Calculated properties

Within r²SCAN+rVV10, AgCuCdSiTe4 (I-4) is found to have an average volume per atom of 29.2 Å³ per atom.